Calculated properties

DD-PBE0 on HSE06 geometries run on 4H-SiC, pair made of substitutional chlorine on the carbon site and a silicon monovacancy (ClC–VSi), polytype 4H, defect charge +1, total spin 1, occupying hexagonal silicon and quasicubic carbon lattice sites, point group close to Cs finished: total spin population on the C atoms = 1.86 electrons, total spin population on the Cl atoms = 0.02 electrons, total spin population on the Si atoms = 0.12 electrons